Computed values

Calculations on the (110) face of Hf1 Ru2 Y1 (P4/mmm) (Hf1 Ru2 Y1 termination above Hf1 Ru2 Y1) with DFT (r2SCAN) yield a direction-averaged surface stress (tensile positive) of 2.5 N/m.
Calculations on the (20-1) face of Pd2 Rh1 Te4 (C2/m) (Te termination above Pd) with DFT (r2SCAN) yield a direction-averaged surface stress (tensile positive) of 1.4 N/m.